{"compound": "YCu3S3", "space_group": "R-3", "system": "element: Cu, temperature: 600, vacancies: 4", "method": "PET-MAD corrected by r2SCAN, by classical dynamics", "remark": "from a line fitted to a curved Arrhenius plot", "activation energy of Cu's diffusion with 4% of its sites empty, in dynamics under a potential corrected by DFT [eV]": 0.54}